| Compound | Space group | Case | Method | Remark | Result |
|---|---|---|---|---|---|
| W2MoSi4Ge2 | C2 | -1.2% biaxial strain in the (001) plane | LDA | - | average volume per atom 13.5 Å^3/atom |
| monoclinic Ni6FeOs | C2/m, no. 12 | -1.5% biaxial strain in the (001) plane | PBE | - | longest Os–X distance (X = first-shell neighbor) 2.560 Å; strain perpendicular to the (001) plane 1.464 % |
| Al2NP | Pmc21 | - | PBE+D4 | - | calculated smallest direct gap 0.754 eV |
| CdGa2SnO6 | P-3m1 | - | PBE+D3(BJ) | - | formation energy per atom -1.57 eV atom⁻¹ |
| trigonal NiPtIr2 | P3m1, no. 156 | - | PBEsol | - | average volume per atom 13.6 Å^3/atom |
| FeCo2Ni | P4/mmm | - | MACE-MPA-0 (machine-learned potential) | - | GH 78.97 GPa; polycrystalline Young's modulus (Hill) 205.9 GPa; C11 241.3 GPa; C12 154.2 GPa; C13 143.8 GPa; C33 211.7 GPa |
| WVSe4 | P-6m2 | on the lattice of WMoSe4 | PBE+D3(BJ) | - | magnetization M 0.15 μB per atom |
| TiHf2NbSi4 | Pmmm | +3.6% shear strain between [010] and [001] | PBE | - | N(E) within ~0.2 eV of EF 0.520 states/eV per atom |
| monoclinic FeCa2SbO6 | P21/m, no. 11 | +1.5% biaxial strain in the (100) plane | MACE-MPA-0 (machine-learned potential) | not the ground state | average volume per atom 12.3 Å^3/atom |
| orthorhombic TiSi2O6 | C222, no. 21 | C222 order with 67% unlike pairs | PBE | - | lattice constant a 5.200 Å; lattice parameter b 9.513 Å; c-axis length 5.874 Å; density ρ 2.286 g cm⁻³; average nearest-neighbour interatomic distance 1.658 Å |
| WCrN2 | P-3m1 | - | PBEsol | doubtful | N(E) within ~0.2 eV of EF 0.659 states/eV per atom; mean Fermi velocity ⟨vF⟩ 4.521 10⁵ m/s |
| cubic ZnCd3S4 | P-43m, no. 215 | - | LDA | - | average volume per atom 22.6 Å^3/atom |
| hexagonal Ta6AsP5 | P-62m, no. 189 | +3% uniaxial strain along [0001] | WC | - | N(E) within ~0.4 eV of EF 0.307 states/eV per atom |
| cubic WHf3C4 | Pm-3m, no. 221 | - | rSCAN | - | N(E) within ~0.2 eV of EF 0.279 states/eV per atom |
| orthorhombic ZnHg10GdBa2 | Immm, no. 71 | - | PBE+U | - | lattice constant a 4.898 Å; lattice parameter b 11.33 Å; c-axis length 14.09 Å |
| LaBiAl2O6 | I-42m | - | PBEsol | - | average volume per atom 10.7 Å^3/atom |